HSE gives Zn substituting for Ti in NiAs-type TiSe (space group P63/mmc) (1 in 18) a substitutional energy of 2.28 eV. GGA-PBEsol gives sulfur replacing tellurium (site 2 of 3) in ZnCd2Te3 (space group Cc, No. 9) (1/18 substitution) a substitutional energy of -0.43 eV. MACE-MPA-0 (machine-learned potential) gives manganese replacing iron in FeCoScSi2 (space group I-4m2, No. 119) (1/5 substitution) a substitutional energy of 0.32 eV. LDA gives antimony replacing selenium (site 2 of 2) in ZrSe2 (zirconium diselenide) (space group P63/mmc, No. 194) (1/24 substitution) (remark: doubtful: it includes the strain energy of another functional's geometry) a substitutional energy of 1.88 eV.